Calculated properties

crystal & case & method & remark & result \\
\hline
aqueous cleavage of the Si-O bond of Si(OSi(OH)3)(OH)2-OSi(OH)3 (a cluster model of SiO2) by water & associative mechanism, in pure water, 3 extra water molecules treated explicitly & ωB97M-V/SMD//B3LYP-D4 & this method missed its lab check & contribution of the gas-phase electronic energy to Δ‡G at T = 25 °C 46.9 kJ/mol; solvation contribution to the Gibbs free energy of activation (implicit solvent, 25 °C) 21.7 kJ/mol; ΔZPE term of the free-energy barrier ΔG‡ at 25 °C 5.6 kJ/mol; thermal enthalpy component of the free energy barrier at 25 °C -5.6 kJ/mol; −TΔS contribution to ΔG‡ at 25 °C 12.6 kJ/mol \\
amorphous InGaZnO4 with a low mass density of 5.53 g cm⁻³ & Zn atom (bonded to 3 O and 1 H; to 4 O without the defect; 1.77 Å from the defect) at an O vacancy holding one H (charge +1; as H on metal; the missing O was bonded to 1 In, 1 Ga and 2 Zn; nearest metals Ga at 1.9 Å, Zn at 2.0 Å, In at 2.3 Å, Zn at 2.6 Å and Ga at 3.5 Å) & r2SCAN & not checked against measurements; a learned potential made the glass; without the cell's charged background, about 0.2 eV higher per unit of positive charge; with the core hole its sign may differ & initial-state contribution to the Zn 1s binding energy shift from the average over Zn atoms in the defect-free film 0.66 eV; change in the atom's initial-state Zn 1s binding energy on introducing the defect 0.87 eV \\
amorphous SiO2 with one OH group to six Si (modelled as Si36O75H6) & reaction Si-OH + HF → Si-F + H2O of one molecule with one Si-OH bond, at one 1.62 Å bond picked for a low transition state, with the attacked Si bonded to 4 O, and the leaving O to 1 H and 1 Si at an angle of 122° to the bond, at the transition state & r2SCAN+rVV10 & the glass is a bond-switching model; the highest of 2 saddles & magnitude of the imaginary frequency with all other glass atoms fixed 224 cm^-1; internuclear distance r between the attacked silicon and the leaving oxygen 1.74 Å; distance from the molecule-derived F to the attacked Si site 2.16 Å; distance between the F of the molecule and the transferred H 1.51 Å; d(O_leaving–H_transferred) 1.01 Å \\
transition state in the aqueous cleavage of the Si-N bond of Si(OH)2-NH in the ring Si(OH)2NH(SiH2NH) (a cluster model of silicon nitride) by HF & 3 further explicit waters, etchant at 1 mol/L, direct path with no adduct; at this point: Si-F forms and Si-N breaks & B3LYP-D4/C-PCM & - & Si–N distance to the leaving group 1.863 Å; magnitude of the imaginary frequency ν‡ 147 cm^-1; internuclear distance of the nascent Si–F bond 2.320 Å; angle of the bond being formed to the leaving-group bond 78 degrees \\
polar o-phase of Hf0.5Zr0.5O2 (Pca2₁) & (001) film, in-plane biaxial strain +2%, a single quasi-random Hf16Zr16O64 configuration & HSE06 on r2SCAN+rVV10 geometries & not checked against measurements & computed band gap 5.7 eV \\
amorphous Ga-Zn-O with Ga:Zn = 5:1 & O atom (neighbours Ga at 1.85 Å (which has 4 O), Ga at 1.88 Å (3 O), Zn at 2.18 Å (5 O); 2.71 Å from the defect) at an O vacancy (charge 0; the missing O was bonded to 3 Ga; nearest metals Ga at 1.5 Å, Ga at 1.9 Å, Ga at 2.5 Å, Ga at 3.1 Å and Ga at 3.5 Å) & r2SCAN ΔSCF & not checked against measurements; a learned potential made the glass & ΔBE(O 1s) relative to the O mean in the defect-free film -0.39 eV \\
clean (111) surface of copper & surface Cu atom (bonded to 9 Cu, and to Cl and Mo of the adsorbate; 0.1 Å above the adsorbate-free surface's top heavy atom; one of 2 alike) beside the adsorbed product of the step MoCl3* → MoCl2* + Cl* (earlier: MoCl5 dissociates at its bond to Cl, then the fragment gives Cl to the face), adsorbed at an areal density of 1.14/nm² & r2SCAN+rVV10 & the product may have lower forms & smallest bonded Cu–Cu distance 2.48 Å; largest bond length d(Cu–Cu) 2.60 Å; d(Cu–Cl_ads) 2.48 Å; d(Cu–Mo_ads) 2.91 Å \\
an N dangling bond (backed by two Si) with added H near the interface of Si3N4 on Si(001) & 4.4 Å into the amorphous Si3N4 from interface 1 & HISS & one site in one model; a lower structure may be missing; not checked against measurements & E(products) − E(reactants) for passivation by atom exchange with molecular H2, with εF at silicon midgap -1.86 eV \\
baddeleyite (zirconium(IV) oxide) & Hg-for-Zr substitution (Hg_Zr), overall spin moment 0 μB when the defect charge is 0, 1 μB when it is -1, metastable arrangement when it is -1 & DD-r2SCAN & one charge is never the lowest (negative U); the host also self-traps holes; such values missed their lab check & vertical transition energy for radiative hole capture, initial charge state -1 2.57 eV; vertical photoionisation energy for hole release from charge state 0 5.66 eV \\
a-SiO2 with 4.1 surface OH sites per nm² & band of the N-C stretch of CH2 bonded to C and N (mixed with the N-C stretch of CH3 bonded to N; skeletal bend at Hf bonded to two N and two O; 2 modes per cell) at the reacting site after the step O-H* + O-Hf(NEtMe)3* → (O)2Hf(NEtMe)2* + HNEtMe (earlier: Hf(NEtMe)4 binds at O-H and loses NEtMe as HNEtMe), cell covering 1.5 square nanometres & rev-vdW-DF2 & one small patch, and a learned potential made the glass; the product may have lower forms & average interatomic distance in the bonds that stretch 1.464 Å \\
B-doped 4H-SiC (P6₃mc, 1.0×10²¹ cm⁻³, 2.08% of C sites substituted) & dopants: neutral and periodic, site: quasi-cubic, neighbors: 4 Si, lattice: undoped r2SCAN, site symmetry: 3m, SOC: off & TASK on r2SCAN geometries & not checked against measurements; another form is close in energy, and other methods may prefer it & doping-induced energy shift of the lowest VBM sublevel, minority spin -0.355 eV; lowest Ev sublevel spectral weight (minority spin) 23 %; shift of the second-lowest minority-spin VBM-derived level upon doping 0.249 eV; 2nd-lowest Ev sublevel spectral weight (minority spin) 74 % \\
a single Ru adatom at an A step (with a square microfacet) of Ag(111) & - & transition-state theory on PBEsol with r2SCAN+rVV10's prefactor & the same calculation in r2SCAN+rVV10 missed its lab check on barriers; the adatom is metastable, as it's lower once it enters or rearranges the surface; the prefactor is assumed, and may be tenfold off; only a scale, as the barrier is under 3 kT & rate constant k(25 °C) per path for descent of the step by the exchange mechanism 2.6e+11 s⁻¹; rate constant k(100 °C) per path for descent of the step by the exchange mechanism 3.4e+11 s⁻¹; rate constant k(250 °C) per path for descent of the step by the exchange mechanism 4.7e+11 s⁻¹; rate constant k(400 °C) per path for descent of the step by the exchange mechanism 5.6e+11 s⁻¹ \\